ωB97M-V/SMD//B3LYP-D4 with no outer waters predicts that the aqueous conversion of [Fe(C6H4NO2)(H2O)4]²⁺ (octahedral, sextet, ligand bound by 1 carboxyl O and 1 ring N) to [Fe(C6H5NO2)(OH)(H2O)4]²⁺ (octahedral, sextet, ligand bound by 1 carboxyl O, protonated at ring N) (balanced by liquid water; ligand, in any protonation state: picolinate) (remark: not checked against measurements) has a standard Gibbs energy change at 25 °C of 7.4 kJ/mol.
harmonic transition-state theory on optB88-vdW//rev-vdW-DF2 predicts that the surface reaction CH2C(CH)O_ads → CH2CO_ads + CH_ads over Ni(111) (remark: the same calculation in rev-vdW-DF2 missed its lab check on barriers) has a log10 of the forward rate constant in s⁻¹ (200 °C) of 7.9, a log10 of the forward rate constant in s⁻¹ (300 °C) of 8.9, a log10 of the forward rate constant in s⁻¹ (400 °C) of 9.6 and a log10 of the backward rate constant in s⁻¹ (300 °C, per site at unit coverages) of 6.5.
ωB97M-V/C-PCM//B3LYP-D4 gives the aqueous cleavage of the Hf-O bond of Hf(OH)3-OZr(OH)3 (a cluster model of doped or mixed HfO2) by F⁻ (3 additional explicit H₂O, etchant at 1 mol L⁻¹, path starting with binding of the new group at the metal center) (remark: this method missed its lab check; the change with temperature is unreliable; the metal has fewer neighbors than in many solids, so may react far more easily than its film; the metal may hold too few waters; ωB97M-V's barriers on metals are below measured ones; forms with a further bridge, which can be much lower, were left out) a log10 of the Eyring rate per bond in s⁻¹ (80 °C, 1 mol/L of etchant) of 1.9.
r²SCAN+rVV10 predicts that ZrCl4 on fluorinated wurtzite ZnO(10-10) with 11.9 F/nm² (coverage 0.75 per nm², reacted: split into ZrF2Cl3 (with F2 from the surface, on O and Zn) and Cl (on Zn), 1 Zr-Cl bond opened) (remark: not checked against measurements; the surface is metastable, as it has a lower form; other products may be lower) has a reactive adsorption energy from the gas (negative if exothermic) of -2.85 eV.
scalar-relativistic r²SCAN gives a free pair of neutral scandium and palladium atoms (for the lowest-energy unrestricted determinant found) an expectation value of S² (2 Å apart) of 0.77.
RPBE//rev-vdW-DF2 predicts that N2 adsorbed on Ru(0001) with a precoverage of 9.8 NH nm⁻² (slab cell with a surface area of 1.02 nm²) (remark: the same calculation in rev-vdW-DF2 missed its lab check on clean surfaces; the layer rearranges into a higher form than its reference, and a lower one may exist) has an adsorption energy (negative if bound) of 0.26 eV and a change in adsorption energy from the clean surface (positive if weaker) of 0.57 eV.
CCSD(T)//ωB97X-D3(BJ) predicts that the gas-phase dissociative electron attachment e⁻ + InMe2I → InMeI + CH3⁻ (remark: not checked against measurements) has a thermochemical threshold energy at 0 K of 2.57 eV.
scalar-relativistic CCSD(T) predicts that a free pair of neutral arsenic and cesium atoms (lowest-energy electronic solution found, vs. two non-interacting atoms) (remark: not checked against measurements) has an interaction energy (0.7 Å apart) of 886.4 eV, an interaction energy (0.8 Å apart) of 538.6 eV, an interaction energy (0.9 Å apart) of 335.8 eV, an interaction energy (1 Å apart) of 218.1 eV, an interaction energy (1.1 Å apart) of 146.5 eV and an interaction energy (1.2 Å apart) of 100.3 eV.
DFT-LDA predicts that R-type 2L-WSe2 in a sliding-induced stacking transition from AbA BcB to AbA CaC (stacking notation starts at the bottom, capitals mark anions) (remark: not checked against measurements) has a lattice constant (fixed at the lone layer's) of 3.252 Å, a change in the electrostatic potential step (vacuum above minus below) of 133.5 mV, a switchable 2D polarization (half the magnitude of the change in the vertical dipole per area) of 0.591 pC/m, a sliding barrier of 18.60 meV per unit cell, a sliding barrier per area of 2.030 meV/Å² and a peak interlayer shear stress of 553 MPa.
ωB97M-V//PBE0-D3(BJ) gives the gas-phase reaction MoO2HCl → MoO2 + HCl (remark: not checked against measurements; the saddle lies below the separated products; spin-contaminated; the products need a change of spin) an activation enthalpy at 298 K (one step) of 254.9 kJ/mol, a Gibbs energy of activation at 298 K and 1 bar (one step) of 249 kJ/mol, a Gibbs energy of activation at 500 K and 1 bar (one step) of 247 kJ/mol and a Gibbs energy of activation at 700 K and 1 bar (one step) of 245 kJ/mol.
ωB97M-V//ωB97X-D3(BJ) predicts that the gas-phase dissociative electron attachment e⁻ + GaH(OH2) → GaH⁻ + H2O (remark: not checked against measurements) has a thermochemical threshold energy at 0 K of 0.21 eV.
r²SCAN ΔSCF on r²SCAN+rVV10 geometries predicts that an N atom (in C7H13N2Zr; bonded to 2 C and Zr) of the adsorbed product of the step O-Zr(C5H5)(NMe2)2* + NH3 → O-Zr(C5H5)(NH2)(NMe2)* + HNMe2 (earlier: ZrCp(NMe2)3 binds at O-H and loses NMe2 as HNMe2) on OH-terminated α-cristobalite SiO2(101) bearing 4.9 single Si–OH groups per square nanometer (surface coverage 0.61 nm⁻²) (remark: not checked against measurements; the product may have lower forms) has a core-level N 1s binding-energy shift (relative to N bonded to 2 C and Zr in gaseous ZrCp(NMe2)3) of 0.55 eV, an initial-state part of the N 1s shift (relative to N bonded to 2 C and Zr in gaseous ZrCp(NMe2)3) of 1.06 eV and a final-state (screening) part of the N 1s shift (relative to N bonded to 2 C and Zr in gaseous ZrCp(NMe2)3) of -0.51 eV.
binary-encounter-Bethe (BEB) theory on Hartree-Fock orbitals with an ωB97M-V threshold gives gaseous EtCHO (name: propanal) (remark: not checked against measurements) an electron energy at the peak of the ionization cross section of 83 eV.
r²SCAN with semicore states gives an O atom (bonded to 3 In at 2.03 to 2.15 Å) in low-density amorphous InGaZnO4 (4.75 g/cm³) (pristine, quenched model 6) (remark: such values missed their lab check; a learned potential made the glass) a quadrupole coupling C_Q of ¹⁷O of 5.91 MHz.
LAK gives D022 Ni3Ta (after r2SCAN structural relaxation) a ballistic conductance per area (across the (001) plane) of 0.545 ×10¹⁵ S/m², a ballistic conductance per area (across the (100) plane) of 0.519 ×10¹⁵ S/m², a ballistic conductance per area (across the (110) plane) of 0.565 ×10¹⁵ S/m², a ballistic conductance per area (across the (101) plane) of 0.531 ×10¹⁵ S/m² and a ballistic conductance per area (across the (111) plane) of 0.568 ×10¹⁵ S/m².
r²SCAN+rVV10 gives a Ge atom (in ClGe; bonded to Cl, and to 2 Ru of the surface) of reacted GeCl4 (split into ClGe (on Ru) and 3 × Cl (on Al and Ru)) on bare RuAl(110) (coverage 1.00 per nm²) (remark: other products may be lower) a bond length Ge-Cl of 2.15 Å, a shortest bond length Ge-Ru (to the surface) of 2.30 Å, a longest bond length Ge-Ru (to the surface) of 2.42 Å and a height above the adsorbate-free surface's top heavy atom of 1.9 Å.
RPBE//rev-vdW-DF2 predicts that the Al(CH3)3 adsorbate on the Al termination of θ-CuAl2(001) with an existing copper adlayer of 21.9 atoms nm⁻² (slab cell with a surface area of 1.46 nm²) (remark: the same calculation in rev-vdW-DF2 missed its lab check on clean surfaces; the surface itself rearranges; the layer rearranges into a lower form than its reference; an adsorbed state may be short-lived; the layer has a lower arrangement that the search missed; the layer is metastable) has an adsorption energy (negative if bound) of -0.42 eV and a change in adsorption energy from the clean surface (positive if weaker) of -0.21 eV.
transition-state theory on rev-vdW-DF2//r²SCAN+rVV10 predicts that the reaction O-H* + BuCN → O-(BuCN·H)* (BuCN = pentanenitrile) on amorphous Al2O3 with 7.2 OH per nm² (1.11 nm² cell, gas at 10 Pa) (remark: this method missed its lab check on sticking probabilities; a higher saddle may lie on the way; one patch of a glass that a learned potential made; the slab has a lower form) has a Arrhenius activation energy of the reaction from the adsorbed state (250 °C) of 1.15 eV, a log10 of the rate constant of the reaction from the adsorbed state in s⁻¹ (250 °C) of 0.6, a log10 of the reverse rate constant in s⁻¹ (250 °C) of 5.8 and a log10 of the forward rate per site in s⁻¹, ignoring the reverse reaction (250 °C) of -3.5.
optB88-vdW//r²SCAN+rVV10 gives MoF6 adsorbed on Cu(100) (clean surface) (in-plane cell area 1.01 nm²) (remark: not checked against measurements) a molecular adsorption energy (negative if bound) of -1.35 eV.
B2GP-PLYP-D3(BJ)//ωB97X-D3(BJ) predicts that the gas-phase dissociative electron attachment e⁻ + NH2Br → NH2⁻ + Br (remark: not checked against measurements) has a thermochemical threshold energy at 0 K of 1.39 eV.
r²SCAN molecular dynamics gives the recoil ejection of NH from the surface of NH2/NH-terminated β-Si3N4(0001) (6.0 and 6.0 nm⁻², respectively) (1.50 nm² cell, 0 K, initial velocity along the outward normal given to the whole NH unit, which is anchored by 2 N-Si bonds and whose N sits 2.35 Å below the top atom) (remark: not checked against measurements) an outward kinetic energy left to the NH once it has escaped (estimated after a recoil of 11.26 eV) of 0.14 eV, an outward kinetic energy left to the NH once it has escaped (estimated after a recoil of 11.93 eV) of 1.70 eV and an outward kinetic energy left to the NH once it has escaped (estimated after a recoil of 13.34 eV) of 3.85 eV.
DFT (r2SCAN) predicts that interstitial oxygen in amorphous Ga2O3 (charge -2, as an oxide ion, with O bonded to Ga at 1.93 Å, Ga at 1.96 Å, Ga at 2.02 Å, Ga at 2.11 Å) (remark: a learned potential made the glass) has a highest harmonic wavenumber of the defect's atoms, with the host held of 597 cm-1 and a Bader charge of that O of -1.33 e.
ωB97M-V//ωB97X-D3(BJ) predicts that gaseous Ir(Me-amd)(cod) (name: (1,5-cyclooctadiene)(N,N'-dimethylacetamidinato)iridium) has a change in the cation's energy on relaxing from the neutral's geometry of -0.30 eV.
PBEsol ΔSCF on r²SCAN+rVV10 geometries gives a surface Hf atom (bonded to 6 O, and to N of the adsorbate; 0.8 Å below the adsorbate-free surface's top heavy atom) beside intact adsorbed SiMe2(NMe2)2 on bare (-111) surface of monoclinic HfO2 (surface coverage 0.76 nm⁻²) (remark: its lab check passed, but had no case like this; its calibration, in a metal, may not carry over; at best metastable, as a reacted form is lower; less sure for a transition metal in a compound) a core-level Hf 4f7/2 binding energy (from the vacuum level of the adsorbate-free surface, calibrated to one measured line) of 21.12 eV.
B3LYP-D4/C-PCM with 12 explicit outer waters gives aqueous [VOF5]²⁻ (octahedral, singlet) a mean bond length from V to F of 1.904 Å, a mean bond length from V to oxo of 1.575 Å, a number of hydrogen bonds donated to the outer waters of 0.00 and a number of hydrogen bonds accepted from the outer waters of 7.
ωB97M-V//ωB97X-D3(BJ) gives gaseous ZrCp(NH2)3 (name: triamido(cyclopentadienyl)zirconium) a change in the cation's energy on relaxing from the neutral's geometry of -0.76 eV.
BEEF-vdW on rev-vdW-DF2 geometries gives an ordered monolayer of the phosphonic acid C2H7O3P (R-PO(OH)2 → RPO3H* + H*, R = ethyl, H* on a surface anion) on adsorbate-free anatase TiO2(101) (areal density 5.17 nm⁻², 2-molecule supercell) (remark: this kind of calculation missed its lab check; such changes were mostly too negative; protons moved, so the layer isn't quite the equation's product) a change in work function on coating (the step in the vacuum level, with no band bending) of -1.53 eV.
PBE0-D3(BJ)//ωB97X-D3(BJ) gives the gas-phase ion-pair formation e⁻ + SiMe3(NC4H8) → SiMe2(NC4H8)⁺ + CH3⁻ + e⁻ (ligand: pyrrolidino) (remark: not checked against measurements) a thermochemical threshold energy at 0 K of 9.12 eV.
r²SCAN with HSE06 band edges predicts that Zn on Al's site in CuAu-ordered GaAlAs2 [P-4m2] (an ordered alloy, in the growth that favours it most, with chemical potentials relative to the elements of -0.22 eV for Zn and -1.03 eV for Al) (remark: not checked against measurements) has a formation energy with Fermi level at valence band top (charge -1) of 0.82 eV and a formation energy with Fermi level in mid gap of -0.10 eV.
HSE06 on r²SCAN geometries predicts that an O atom (neighbours Ga at 1.92 Å (which has 4 O), Ga at 1.94 Å (4 O), Zn at 2.00 Å (4 O), In at 2.27 Å (5 O); 2.62 Å from the defect) at an O vacancy holding one H (charge +1; as H on metal; the missing O was bonded to 2 In, 1 Ga and 1 Zn; nearest metals Ga at 1.7 Å, In at 2.1 Å, In at 2.6 Å, Zn at 2.6 Å and Ga at 3.7 Å) in amorphous mixed oxide of indium, gallium and zinc in the atomic proportions 1:3:2 (remark: such values missed their lab check; a learned potential made the glass) has a quadrupole coupling C_Q of ¹⁷O of -1.64 MHz and a field-gradient asymmetry η of 0.59.
optB88-vdW//rev-vdW-DF2 predicts that the elementary step CH2CHC* → CH2* + CHC* on CoSi(100) with mixed Co/Si termination (remark: the same calculation in rev-vdW-DF2 missed its lab check) has an activation barrier from the adsorbed reactant of 1.53 eV.
HSE06 on r²SCAN geometries gives an In atom (bonded to 6 O; to 5 O without the defect; 3.18 Å from the defect) at interstitial H (charge -1; as a hydroxyl; nearest metals Ga at 2.5 Å, In at 2.7 Å, Ga at 3.2 Å, In at 3.2 Å and Ga at 3.5 Å) in amorphous In-Ga-Zn oxide (In:Ga:Zn = 2:2:1) (remark: such values missed their lab check, which had only other elements; a learned potential made the glass; it may ionize in a larger cell; metals trap two of the electrons, and in HSE06 such forms are almost never as stable as charge +1; includes a lasting rearrangement of the glass) a quadrupole coupling C_Q of ¹¹⁵In of 197 MHz.